- Hg2ZnSe2I2 (C2): r2SCAN shear modulus 8 GPa, Young's modulus 22 GPa
- MnTcO₃ (#161), transition: Néel: HSE06 fit to orders mean-field Néel temperature by the fit to orders in HSE06 533 K, Curie-Weiss temperature by the fit to orders in HSE06 -617 K, magnon bandwidth by the fit to orders in HSE06 110 meV, magnon speed by the fit to orders in HSE06 10.5 km/s
- Cs2KLi2I5 (C2/m): r2SCAN shear modulus 6 GPa, Young's modulus 16 GPa
- YZrSiO₄(PO₄) (#119): r2SCAN bulk modulus 194 GPa